Calculated properties

harmonic transition-state theory on optB88-vdW//rev-vdW-DF2 predicts that the dissociation of adsorbed HCOOH to adsorbed HCOO and H on Ir(211) with 1.6 preadsorbed acetylacetonate ligands per nm² (1.82 nm² cell, acac: acetylacetonate) (remark: the same calculation in rev-vdW-DF2 missed its lab check on clean surfaces' barriers; the layer has a lower arrangement that the search missed; counts from the reactant's rearranged layer; the top may be too high, as its layer is in a higher form than the reactant's; the search may have missed a lower arrangement of the layer; any barrier to entering the layer is left out) has a log10 of the reaction probability per collision from the gas (300 °C, if the layer doesn't block it) of 0.0.